Within DFT-PBEsol, the (11-20) surface of MnFeNi (space group P3m1) (3.7 Å film) (remark: doubtful) is found to have a surface energy of 3.2 J m⁻².
Within DFT-PBEsol, the (10-10) surface of NiCoS2 (space group P-3m1) (8.7 Å film) is found to have a workfunction of 5.3 eV.
Within DFT-PBEsol, BiOI (space group Pnma, orthorhombic) is found to have a calculated bandgap of 2.0 eV. Measurements on BiOI (matlockite, P4/nmm) find a band gap of 1.74 eV (indirect).
Within DFT-PBEsol, a neutral indium-on-tellurium antisite defect (In_Te) in InTe (space group Fm-3m, cubic) (32-atom cell) is found to have an average outward breathing displacement of the defect's nearest neighbours of -0.056 Å and a maximum displacement of a host atom from its unrelaxed position of 0.056 Å.